First-principles data

oxygen vacancy with incorporated fluorine near the interface between amorphous Al2O3 and the amorphous InGaZnO4 beneath it, 1.6 Å from interface 2 on the amorphous InGaZnO4 side by HSE06 hybrid DFT (remark: one site in one model; includes a wider rearrangement of the stack; a lower structure may be missing; not checked against measurements) -> F binding energy relative to interstitial F 6.3 Å into a-InGaZnO4, positive if bound, EF at the VBM of a-InGaZnO4 1.39 eV, fluorine binding energy with respect to interstitial F 6.3 Å into amorphous InGaZnO4 (positive = bound), Fermi level in the middle of the amorphous InGaZnO4 band gap 1.39 eV